At the HSEsol level, the Ge_Si^{0} defect in Mg2GeSiN4 [Pc, monoclinic] (32-site supercell) shows a calculated max. energy gap near E_F of 4.539 eV and a calculated E_LUMO − E_HOMO of 4.539 eV.